Relaxed structures from a DFT study of Si on Ga's site at the P core of the 30° Shockley partial in GaP (F-43m)

They can include metastable forms and reference structures, such as a clean host or a free molecule. Learned potentials proposed many of the starting structures, and made any amorphous part.

The defect in the dipole's cell (Ga287P288Si, charge -1), relaxed in r2SCAN:
576
Lattice="20.6184 -18.908 0.9328 19.5518 18.908 -0.8187 0 0 15.4207" pbc="T T T"
P 12.019 9.042 -0.342
Ga 27.627 9.848 -0.278
P 16.534 5.896 -0.174
Ga 25.443 6.683 -0.197
P 18.746 9.038 -0.155
P 25.417 9.042 -0.2
Ga 14.262 9.823 -0.222
P 14.289 12.19 -0.196
P 21.071 2.745 -0.066
Ga 16.587 3.535 -0.111
Ga 23.287 3.534 -0.092
P 23.226 5.894 -0.144
Ga 18.765 6.677 -0.143
Ga 20.975 9.824 -0.15
P 20.986 12.185 -0.117
Ga 16.532 12.971 -0.123
Ga 23.21 12.978 -0.144
P 23.264 15.336 -0.083
Ga 14.53 0.39 0.038
Ga 21.179 0.386 0.045
P 16.596 15.332 -0.039
Ga 18.839 16.134 -0.012
P 12.343 -0.403 0.119
Ga 12.444 -2.749 0.236
Ga 25.827 -2.747 0.23
P 28.171 -6.675 0.39
Ga 10.285 -5.948 0.407
P 10.239 -3.59 0.359
P 30.427 -3.45 0.39
Ga 30.41 -5.838 0.482
P 8.071 -6.715 0.574
Ga 5.928 -2.741 0.717
Ga 32.695 -2.702 0.829
P 6.01 -0.392 0.892
Ga 3.833 0.403 0.911
P 39.628 -0.406 1.075
Ga 37.431 0.398 1.128
P 32.866 -0.355 1.232
P 4.075 2.762 1.161
Ga 6.356 3.503 1.238
P 6.397 5.881 1.327
Ga 33.164 3.605 1.443
P 33.202 5.955 1.478
Ga 8.647 6.649 1.5
P 10.978 2.691 1.646
P 30.952 2.889 1.609
Ga 28.76 6.74 1.608
P 28.743 9.088 1.629
Ga 10.897 9.856 1.56
Ga 13.197 3.522 1.739
P 13.162 5.889 1.662
P 26.561 5.909 1.722
Ga 15.398 6.676 1.739
P 15.39 9.041 1.718
Ga 24.302 9.819 1.738
P 9.08 -0.53 1.801
P 17.719 2.747 1.839
P 24.407 2.75 1.839
Ga 19.943 3.529 1.849
Ga 26.615 3.545 1.775
P 19.885 5.889 1.792
Ga 22.108 6.673 1.784
P 22.082 9.032 1.775
Ga 17.626 9.824 1.77
P 17.645 12.186 1.805
P 24.299 12.174 1.77
Ga 19.878 12.976 1.821
P 28.887 -0.391 1.882
Ga 24.535 0.39 1.936
P 19.94 15.337 1.9
Ga 22.175 16.142 1.879
P 15.617 -0.394 2.007
P 22.324 -0.403 1.971
Ga 11.166 0.346 2.038
Ga 17.834 0.39 1.977
P 18.01 -16.141 2.125
Ga 20.236 -15.345 2.096
P 20.232 -3.543 2.104
Ga 22.456 -2.761 2.109
Ga 15.74 -2.749 2.113
P 20.299 -12.983 2.169
Ga 15.865 -12.179 2.222
Ga 22.532 -12.198 2.183
P 15.869 -9.822 2.242
P 22.553 -9.835 2.206
Ga 18.09 -9.041 2.203
P 18.067 -6.683 2.183
P 24.781 -6.694 2.222
Ga 13.599 -5.896 2.246
Ga 20.291 -5.901 2.171
P 13.524 -3.54 2.187
P 26.974 -3.538 2.199
Ga 29.206 -2.71 2.24
Ga 30.938 0.63 2.241
Ga 24.791 -9.059 2.251
Ga 11.407 -9.03 2.349
Ga 27.017 -5.901 2.291
P 29.284 -9.872 2.394
P 11.379 -6.666 2.357
P 31.536 -6.669 2.444
Ga 9.144 -2.74 2.364
Ga 6.959 -5.946 2.526
P 6.978 -3.608 2.595
Ga 33.788 -5.912 2.654
P 33.841 -3.549 2.738
Ga 36.107 -2.777 2.83
Ga 7.258 0.379 2.844
P 2.759 -0.398 2.853
Ga 0.554 0.401 2.915
P 36.332 -0.418 3.035
Ga 34.141 0.363 3.13
P 7.482 2.728 3.195
P 34.248 2.754 3.327
Ga 32.093 6.74 3.415
Ga 9.764 3.445 3.488
Ga 29.886 3.702 3.546
P 9.775 5.839 3.468
P 29.858 6.026 3.537
P 12.018 9.044 3.515
Ga 12.012 6.662 3.563
Ga 14.26 9.828 3.634
Ga 27.633 9.84 3.579
P 14.351 2.739 3.704
P 27.728 2.76 3.696
Ga 16.582 3.528 3.749
P 16.529 5.89 3.682
P 23.23 5.892 3.708
Ga 18.761 6.672 3.713
Ga 25.447 6.685 3.656
P 18.743 9.034 3.7
P 25.418 9.042 3.654
Ga 20.971 9.821 3.706
P 14.283 12.197 3.661
P 20.982 12.182 3.741
Ga 16.527 12.973 3.735
Ga 23.206 12.974 3.715
Ga 27.802 0.376 3.824
P 21.074 2.744 3.784
Ga 23.288 3.532 3.76
P 16.585 15.335 3.824
P 23.251 15.336 3.792
Ga 18.828 16.134 3.842
P 18.992 -0.4 3.896
P 25.607 -0.405 3.901
Ga 14.474 0.385 3.932
Ga 21.201 0.386 3.884
P 21.339 -16.138 4.015
Ga 23.584 -15.347 4.026
P 16.882 -3.543 4.037
Ga 19.099 -2.757 4.015
P 12.251 -0.411 4.035
Ga 16.904 -15.347 4.068
P 16.964 -12.982 4.133
P 23.647 -12.984 4.111
Ga 19.187 -12.195 4.103
P 19.202 -9.832 4.127
Ga 21.431 -9.05 4.129
P 21.413 -6.689 4.107
Ga 16.946 -5.899 4.106
Ga 23.646 -5.911 4.134
P 23.589 -3.551 4.059
Ga 12.425 -2.758 4.135
Ga 25.818 -2.756 4.092
Ga 25.895 -12.213 4.175
P 12.537 -9.82 4.247
P 25.921 -9.841 4.192
Ga 14.755 -9.04 4.175
P 14.729 -6.686 4.157
P 28.174 -6.67 4.244
P 30.441 -3.446 4.24
Ga 28.164 -9.052 4.295
Ga 10.264 -5.891 4.313
Ga 30.415 -5.835 4.335
P 10.22 -3.526 4.323
P 8.066 -6.719 4.432
Ga 5.925 -2.78 4.562
Ga 32.732 -2.733 4.67
P 6.107 -0.417 4.741
Ga 31.005 0.627 4.722
Ga 3.9 0.403 4.79
P 39.587 -0.404 4.933
Ga 37.385 0.399 5.002
P 4.08 2.768 5.021
P 33.052 -0.411 5.075
Ga 6.342 3.545 5.098
P 6.392 5.909 5.187
Ga 33.184 3.614 5.272
P 33.206 5.963 5.322
P 30.987 2.874 5.424
Ga 8.646 6.662 5.357
Ga 10.896 9.861 5.416
P 10.938 2.668 5.51
P 13.15 5.872 5.52
Ga 28.755 6.739 5.49
P 28.743 9.082 5.495
Ga 13.187 3.499 5.597
Ga 26.606 3.545 5.611
P 19.888 5.889 5.646
P 26.556 5.907 5.578
Ga 15.391 6.666 5.594
Ga 22.111 6.672 5.636
P 15.384 9.032 5.572
P 22.081 9.03 5.629
Ga 17.621 9.816 5.625
Ga 24.301 9.812 5.593
P 24.292 12.166 5.63
P 29.062 -0.34 5.728
P 17.732 2.748 5.69
P 24.399 2.747 5.694
Ga 19.952 3.531 5.702
P 17.641 12.178 5.658
Ga 19.872 12.97 5.676
Ga 22.149 16.139 5.736
P 15.685 -0.405 5.823
P 22.303 -0.407 5.835
Ga 17.882 0.391 5.809
Ga 24.504 0.387 5.813
P 19.923 15.331 5.755
P 17.999 -16.14 5.982
Ga 20.228 -15.344 5.952
P 20.295 -12.981 6.024
Ga 22.53 -12.194 6.037
P 18.065 -6.683 6.037
Ga 20.288 -5.903 6.026
P 13.576 -3.568 6.032
P 20.225 -3.545 5.958
Ga 15.777 -2.762 5.965
Ga 22.449 -2.764 5.964
Ga 11.171 0.351 6.027
Ga 15.869 -12.176 6.072
P 15.869 -9.82 6.094
P 22.553 -9.831 6.061
Ga 24.793 -9.053 6.108
Ga 18.09 -9.041 6.057
P 24.788 -6.686 6.077
Ga 13.618 -5.922 6.095
Ga 27.027 -5.888 6.145
P 26.996 -3.52 6.051
Ga 29.234 -2.678 6.088
Ga 11.421 -9.077 6.19
P 11.411 -6.734 6.183
P 29.283 -9.864 6.251
P 31.533 -6.665 6.302
Ga 6.955 -5.965 6.382
Ga 9.165 -2.884 6.378
Ga 33.784 -5.908 6.518
P 6.955 -3.622 6.47
P 33.829 -3.544 6.615
Ga 36.092 -2.764 6.695
P 2.736 -0.398 6.683
Ga 0.542 0.405 6.744
Ga 7.068 0.4 6.751
P 36.262 -0.399 6.923
Ga 34.053 0.424 7.046
P 7.458 2.734 7.043
P 9.156 -0.598 7.09
P 34.233 2.791 7.19
P 9.767 5.842 7.324
Ga 32.093 6.72 7.273
Ga 9.758 3.454 7.359
Ga 29.892 3.592 7.382
P 29.874 5.949 7.383
Ga 12.009 6.662 7.42
P 12.016 9.043 7.369
Ga 27.624 9.833 7.435
P 27.708 2.773 7.542
P 16.536 5.896 7.536
Ga 25.442 6.675 7.514
P 25.414 9.031 7.51
Ga 14.261 9.822 7.489
P 14.287 12.189 7.515
Ga 27.876 0.42 7.619
P 14.376 2.74 7.553
P 21.075 2.743 7.642
Ga 16.599 3.538 7.598
Ga 23.289 3.532 7.618
P 23.225 5.89 7.566
Ga 18.766 6.675 7.567
P 18.742 9.035 7.556
Ga 20.969 9.818 7.561
P 20.973 12.178 7.597
Ga 16.529 12.97 7.587
Ga 23.194 12.966 7.57
P 23.217 15.323 7.648
P 25.663 -0.394 7.729
Ga 14.629 0.393 7.75
Ga 21.193 0.384 7.749
P 16.59 15.331 7.673
Ga 18.831 16.134 7.701
P 12.473 -0.446 7.832
P 18.987 -0.401 7.761
P 21.334 -16.136 7.868
Ga 16.902 -15.342 7.928
Ga 23.577 -15.342 7.883
P 16.889 -3.548 7.904
P 23.595 -3.545 7.911
Ga 19.104 -2.758 7.877
Ga 25.826 -2.748 7.939
P 16.961 -12.977 7.989
P 23.644 -12.98 7.965
Ga 19.186 -12.193 7.959
Ga 25.891 -12.209 8.041
P 19.202 -9.83 7.982
Ga 14.753 -9.052 8.034
Ga 21.431 -9.047 7.985
P 14.732 -6.696 8.019
P 21.416 -6.686 7.961
Ga 16.948 -5.905 7.965
Ga 23.649 -5.907 7.988
Ga 12.493 -2.809 7.976
P 12.534 -9.836 8.111
P 25.918 -9.839 8.052
P 28.17 -6.671 8.102
P 30.427 -3.448 8.1
Ga 28.162 -9.051 8.153
Ga 10.319 -6.056 8.151
Ga 30.41 -5.836 8.193
P 10.347 -3.744 8.179
P 8.073 -6.736 8.284
Ga 5.871 -2.78 8.412
Ga 32.696 -2.7 8.538
P 5.908 -0.412 8.602
Ga 3.757 0.42 8.663
P 39.61 -0.405 8.776
Ga 37.418 0.4 8.832
P 32.867 -0.353 8.94
P 4.058 2.771 8.883
Ga 6.337 3.525 8.968
P 6.388 5.893 9.05
Ga 33.164 3.605 9.153
P 33.201 5.954 9.187
Ga 8.643 6.654 9.22
P 10.991 2.691 9.343
P 30.952 2.888 9.319
Ga 28.76 6.727 9.319
P 28.747 9.071 9.338
Ga 10.895 9.857 9.272
P 9.217 -0.603 9.371
Ga 13.217 3.524 9.445
P 13.165 5.889 9.371
P 26.56 5.902 9.434
Ga 15.402 6.676 9.45
P 15.388 9.04 9.429
Ga 24.305 9.817 9.446
P 17.732 2.748 9.548
Ga 26.615 3.54 9.487
P 19.889 5.892 9.502
Ga 22.111 6.674 9.493
P 22.084 9.033 9.485
Ga 17.624 9.822 9.482
P 17.639 12.184 9.517
P 24.302 12.173 9.478
Ga 19.87 12.972 9.536
P 28.885 -0.391 9.593
Ga 24.535 0.388 9.648
P 24.406 2.747 9.55
Ga 19.952 3.533 9.558
P 19.922 15.332 9.62
Ga 22.15 16.138 9.606
P 15.695 -0.405 9.708
P 22.324 -0.404 9.685
Ga 11.323 0.363 9.694
Ga 17.889 0.392 9.684
P 18.004 -16.139 9.835
Ga 20.229 -15.341 9.808
P 20.234 -3.543 9.815
Ga 15.783 -2.762 9.833
Ga 22.458 -2.761 9.819
P 20.294 -12.979 9.88
Ga 15.865 -12.181 9.932
Ga 22.528 -12.195 9.895
P 22.55 -9.833 9.918
Ga 18.09 -9.043 9.913
P 18.069 -6.685 9.895
P 24.779 -6.692 9.935
Ga 20.292 -5.902 9.882
P 13.578 -3.576 9.916
P 26.973 -3.537 9.91
P 15.869 -9.825 9.954
Ga 24.789 -9.057 9.968
Ga 13.626 -5.93 9.959
Ga 27.016 -5.899 10.003
Ga 9.195 -2.886 10.044
Ga 29.205 -2.71 9.95
Ga 30.938 0.629 9.952
P 29.281 -9.869 10.108
Ga 11.428 -9.095 10.068
P 11.425 -6.753 10.08
P 31.534 -6.668 10.155
Ga 6.965 -5.95 10.225
P 6.978 -3.601 10.289
Ga 33.786 -5.912 10.365
P 33.838 -3.549 10.448
Ga 36.104 -2.777 10.542
Ga 7.203 0.35 10.456
P 2.684 -0.403 10.572
Ga 0.502 0.406 10.627
P 36.329 -0.417 10.746
Ga 34.139 0.363 10.841
P 7.509 2.688 10.88
P 34.245 2.755 11.039
Ga 32.098 6.725 11.137
Ga 9.79 3.429 11.21
P 9.778 5.826 11.174
P 12.017 9.041 11.225
Ga 29.886 3.698 11.259
P 29.859 6.022 11.25
Ga 12.013 6.659 11.274
Ga 14.259 9.827 11.345
Ga 27.634 9.826 11.285
P 14.367 2.742 11.409
P 27.727 2.759 11.408
P 16.535 5.894 11.392
P 23.23 5.893 11.42
Ga 18.766 6.676 11.423
Ga 25.447 6.683 11.367
P 18.747 9.037 11.411
P 25.418 9.04 11.363
Ga 20.975 9.824 11.417
P 14.28 12.195 11.373
Ga 16.523 12.972 11.447
Ga 23.211 12.979 11.42
Ga 27.801 0.375 11.537
P 21.075 2.746 11.497
Ga 16.594 3.534 11.456
Ga 23.289 3.532 11.472
P 20.987 12.185 11.45
P 16.578 15.333 11.538
P 23.271 15.337 11.502
P 19.001 -0.398 11.624
P 25.605 -0.405 11.615
Ga 14.551 0.388 11.601
Ga 21.208 0.388 11.603
Ga 18.818 16.134 11.561
P 21.327 -16.136 11.729
Ga 23.573 -15.341 11.75
Ga 19.114 -2.756 11.734
P 12.358 -0.42 11.67
Ga 16.901 -15.347 11.78
P 16.961 -12.981 11.846
P 23.641 -12.98 11.825
Ga 19.184 -12.194 11.816
P 19.2 -9.831 11.84
Ga 21.429 -9.049 11.842
P 21.412 -6.688 11.82
Ga 16.956 -5.903 11.824
Ga 23.645 -5.909 11.847
P 16.902 -3.546 11.763
P 23.588 -3.55 11.772
Ga 12.465 -2.768 11.835
Ga 25.817 -2.756 11.804
Ga 25.893 -12.22 11.904
P 25.92 -9.846 11.909
Ga 14.761 -9.048 11.894
P 14.741 -6.694 11.882
P 12.547 -9.841 11.98
Ga 28.163 -9.053 12.01
P 28.173 -6.671 11.956
Ga 10.296 -5.983 12.006
Ga 30.414 -5.836 12.046
P 10.253 -3.619 12.031
P 30.44 -3.446 11.951
P 8.075 -6.732 12.128
Ga 5.935 -2.735 12.244
Ga 32.73 -2.733 12.382
P 6.051 -0.386 12.409
Ga 31.006 0.626 12.434
Ga 3.858 0.401 12.472
P 39.57 -0.405 12.655
Ga 37.373 0.399 12.72
P 4.081 2.759 12.728
P 33.054 -0.412 12.788
Ga 6.369 3.478 12.819
P 6.402 5.863 12.897
Ga 33.184 3.611 12.989
P 33.208 5.959 13.045
P 30.987 2.872 13.137
Ga 8.649 6.645 13.069
Ga 10.895 9.856 13.126
P 10.962 2.651 13.209
P 13.156 5.872 13.227
Ga 28.756 6.741 13.202
P 28.744 9.084 13.206
P 9.092 -0.678 13.321
Ga 13.191 3.499 13.303
Ga 26.606 3.546 13.323
P 26.557 5.909 13.29
Ga 15.394 6.668 13.304
Ga 22.115 6.68 13.347
P 15.387 9.034 13.282
P 22.091 9.041 13.339
Ga 17.624 9.818 13.335
Ga 24.314 9.829 13.302
P 24.317 12.193 13.332
P 29.063 -0.341 13.439
P 24.399 2.749 13.406
P 17.73 2.751 13.404
Ga 19.952 3.534 13.414
P 19.892 5.895 13.357
P 17.644 12.18 13.368
Ga 19.876 12.973 13.386
Ga 22.161 16.143 13.442
Ga 17.868 0.394 13.531
Ga 24.503 0.389 13.528
P 19.933 15.333 13.463
P 15.663 -0.396 13.55
P 22.301 -0.405 13.555
Ga 11.183 0.297 13.587
P 17.994 -16.14 13.695
Ga 20.223 -15.342 13.667
P 20.292 -12.98 13.736
Ga 20.29 -5.902 13.741
P 20.228 -3.543 13.678
Ga 15.78 -2.752 13.678
Ga 22.452 -2.762 13.68
Ga 15.87 -12.176 13.789
Ga 22.527 -12.193 13.752
P 15.87 -9.821 13.815
P 22.552 -9.83 13.773
Ga 24.793 -9.053 13.822
Ga 18.091 -9.041 13.773
P 18.067 -6.683 13.756
P 24.788 -6.686 13.789
Ga 13.621 -5.913 13.809
P 13.576 -3.556 13.752
P 26.996 -3.52 13.762
Ga 29.234 -2.679 13.799
Ga 11.423 -9.077 13.915
P 11.416 -6.731 13.913
Ga 27.026 -5.888 13.856
Si 9.184 -2.806 13.91
P 29.283 -9.876 13.96
P 31.532 -6.669 14.012
Ga 6.99 -5.947 14.079
P 7.05 -3.575 14.14
Ga 33.782 -5.91 14.23
P 33.827 -3.545 14.327
Ga 36.089 -2.765 14.409
P 2.736 -0.399 14.387
Ga 7.273 0.299 14.441
Ga 0.546 0.404 14.458
P 36.262 -0.401 14.643
Ga 34.054 0.422 14.762
P 7.515 2.671 14.758
P 34.234 2.787 14.905
P 9.778 5.83 15.029
Ga 32.09 6.73 14.992
Ga 9.782 3.435 15.069
Ga 29.893 3.596 15.094
P 29.874 5.954 15.096
Ga 12.013 6.661 15.128
Ga 27.878 0.421 15.33
P 14.361 2.744 15.266
P 27.709 2.775 15.253
P 25.665 -0.393 15.44
P 18.967 -0.397 15.484
P 21.339 -16.137 15.576
Ga 16.902 -15.343 15.642
Ga 23.585 -15.346 15.591
P 16.879 -3.539 15.621
P 23.597 -3.544 15.623
Ga 19.096 -2.754 15.591
P 16.962 -12.979 15.703
P 23.647 -12.984 15.674
Ga 19.186 -12.194 15.673
Ga 25.899 -12.224 15.743
P 19.204 -9.831 15.695
Ga 14.75 -9.041 15.749
Ga 21.432 -9.048 15.697
P 14.724 -6.683 15.739
P 21.418 -6.686 15.674
Ga 16.942 -5.897 15.68
Ga 23.65 -5.906 15.699
P 12.531 -9.823 15.837
P 25.921 -9.849 15.758
Ga 28.163 -9.056 15.861
